DFT results

[r²SCAN+U] RhNpO₄ (I4₁md): volume magnetization μ0M = 0.30 T
[r²SCAN+rVV10] RbLiNpCl₆ (P3̄1c): volume magnetization μ0M = 0.13 T
[r²SCAN+U+rVV10] KVBrCl₄ (C2/m): volume magnetization μ0M = 0.060 T
[r²SCAN+rVV10] TlAmBr3 (Cmcm): volume magnetization μ0M = 0.48 T
[r²SCAN+U] CeAm₂O₄ (Pbam): volume magnetization μ0M = 1.45 T, Fermi-level spin polarization = 100 %
[r²SCAN] Ag₂CuF₆ (P2₁/c): volume magnetization μ0M = 0.27 T, Fermi-level spin polarization = -100 %
[r²SCAN+rVV10] CuAmBr6 (C2/m): volume magnetization μ0M = 0.19 T, Fermi-level spin polarization = 100 %
[r²SCAN] Rb₂Cu₂CrS₄ (P4₂/mcm): volume magnetization μ0M = 0.11 T
[r²SCAN] Ce₂CdZnAs₂O₂ (P4̄m2): volume magnetization μ0M = 0.15 T
[r²SCAN+U] AcCr₄Am₃O₁₂ (Pm): volume magnetization μ0M = 0.90 T
[r²SCAN+U] Na2CuP4O12 (C2/c): volume magnetization μ0M = 0.048 T
[r²SCAN] GaTiV₃Se₈ (R3m): volume magnetization μ0M = 0.25 T